First-principles data

RPBE on r2SCAN geometries predicts that Mo on Ta's site in amorphous Ta50N32O18 (mean over sites) (remark: not checked against measurements; a learned potential made the glass; the electronic state varies in some hops; some hops differ from the host atom's; sites were chosen for an easy hop of the host's atom) has an activation energy of the vacancy hop relative to Ta's own (barrier difference less binding) of 0.41 eV. r2SCAN meta-GGA predicts that Ta-site Nb in amorphous Ru₅₀Ta₅₀ (unweighted average over sites) (remark: this method missed its lab check; a learned potential made the glass; only 2 sites gave a value; sites were chosen for an easy hop of the host's atom) has an activation energy of the vacancy hop relative to Ta's own (barrier difference less binding) of -0.07 eV.